Simulation summary

Calculations on Ga2Rh3Y [P6/mmm] with r²SCAN yield a plasma frequency of 4.97 eV, a rms Fermi velocity of 5.74 ×10⁵ m/s, a resistivity times mean free path of 13.1 ×10⁻¹⁶ Ω m², a lowest plasma frequency of 2.80 eV, a highest plasma frequency of 7.65 eV and a resistivity times mean free path along best axis of 6.29 ×10⁻¹⁶ Ω m².
Calculations on K2NaTlP2 [Ibam] with r2SCAN+rVV10 yield a nearest neighbours (Tl–P) of 2.71 Å, a nearest neighbours (Na–P) of 2.91 Å and a nearest neighbours (K–P) of 3.33 Å.
Calculations on Mg2HfZr9 [P4/mmm] with r²SCAN yield a mean Bader charge (Mg) of 1.41 e, a mean Bader charge (Hf) of -0.34 e and a mean Bader charge (Zr) of -0.27 e.
With r²SCAN, we obtain for CuNiYLa [Amm2] an electrons per atom (filled shells, La 5d) of 2.5, a band centre from the Fermi level (filled shells, La 5d) of -1.93 eV, an electrons per atom (filled shells, La 4f) of 0.2, a band centre from the Fermi level (filled shells, La 4f) of -1.47 eV, an electrons per atom (filled shells, Y 4d) of 2.0 and a band centre from the Fermi level (filled shells, Y 4d) of -1.81 eV.
Calculations on La2InF2 [I4/mmm] with r²SCAN yield a colour CIELAB (L*) of 66, a colour CIELAB (a*) of -3, a colour CIELAB (b*) of -5 and a colour CIELAB (C*) of 6.
With r²SCAN, we obtain for SnCu2Hf2 [Cmmm] an elastic constant (C44) of 65.1 GPa, an elastic constant (C55) of 55.3 GPa and an elastic constant (C66) of 74.8 GPa.
Calculations on 119Sn Mössbauer spectroscopy of SnIn2Ag6 [P-1] with r²SCAN yield an isomer shift against CaSnO3 or SnO2 (Sn) of 2.30 mm/s, a quadrupole splitting (Sn) of -0.44 mm/s, a field gradient Vzz (Sn) of 5.26 ×10²¹ V/m² and a field gradient's asymmetry (Sn) of 0.32.
With r²SCAN, we obtain for Nb2CAs MAX phase [P63/mmc] a mean Bader charge (Nb) of 1.49 e, a mean Bader charge (C) of -1.87 e and a mean Bader charge (As) of -1.12 e.